Simulation summary

ordered In0.75Ga0.25P0.75As0.25 (Cm) by MACE-MPA-0 (machine-learned potential) → mean atomic volume 25.9 A^3/atom
CoSi (R-3m) by PBEsol → mean atomic volume 11.9 A^3/atom
cadmium mercury telluride CdHg5Te6 (P31m) by r²SCAN → mean atomic volume 35.5 A^3/atom
intermetallic SrMgAg5 (I-4m2) by PBEsol → mean atomic volume 20.0 A^3/atom